Compound  Space group  System  Functional  Remark  Result
Y6Fe4AgAu  I4/mmm  -  MACE-MPA-0 (machine-learned potential)  -  lowest optical phonon at the zone centre (negative if imaginary) 44.27 cm⁻¹
ScTaO4  No. 4  +3% [100]/[010] shear strain  CHGNet 0.3.0 (machine-learned potential)  -  energy relative to the unstrained cell 2.960 meV/atom; shear stress 2.771 GPa
Sc6CoNi  No. 65  -  BEEF-vdW  -  density of states within about 0.4 eV of the Fermi level 1.383 states/eV per atom; spin polarisation near the Fermi level -1.47 %; largest spin moment on one atom 0.378 μB
ScAl2CNO  R-3m  -  MACE-MPA-0 (machine-learned potential)  without LO-TO splitting  highest zone-center phonon 680 cm-1
Mn2CoPb3  No. 65  cell parameters taken from Mn2CoSn3  PBEsol  -  magnetic moment 0.82 μB/atom
Ti2FeN  P63/mmc  on the lattice of Hf2FeN  PBEsol  doubtful  density of states within about 0.2 eV of the Fermi level 1.013 states/eV per atom; magnetocrystalline anisotropy (positive for an easy axis) -0.100 meV/atom; magnetocrystalline anisotropy per volume (positive for an easy axis) -1.168 MJ/m³
Cd2Be2SeTe3  No. 156  -  SCAN+rVV10  -  electron effective mass 0.17 m_e
Ag8In3Au  No. 160  -  r2SCAN  -  volume 19.8 Å³/atom
MgZn5S6  No. 21  -  mTASK  -  theoretical smallest direct gap 4.366 eV
Sc6IrCo5  No. 65  uniaxial strain ∥ [001]: +4.5%, transverse dimensions constant  HSE12s  -  theoretical band gap 0.00 eV
HfV2C2  No. 166  -  r2SCAN  -  lattice constant a 3.051 Å; lattice constant c 21.55 Å; density 8.727 g/cm³; mean distance to the nearest neighbour 2.087 Å; shortest distance from V to its first shell of neighbours 2.037 Å; longest distance from V to its first shell of neighbours 2.037 Å
Hf3SSe2Te3  No. 156  +1.6% biaxial strain parallel to (0001)  rev-vdW-DF2  -  theoretical band gap 0.00 eV
stannite Ag2ZnSiSe4  No. 121  -1.5% biaxial strain in (001), no Poisson relaxation  SevenNet-l3i5 (machine-learned potential)  -  energy relative to the unstrained cell 3.832 meV/atom; mean in-plane stress, positive in tension -1.690 GPa
ZrSeTe  No. 8  -  rev-vdW-DF2  -  volume 27.8 Å³/atom
C6H8N2O2  P21/c  at 4.5 GPa  HSE06+D3(BJ)  -  theoretical band gap 2.98 eV
TiVCr2N4  No. 10  -  HSE06  doubtful  magnetic moment 0.45 μB/atom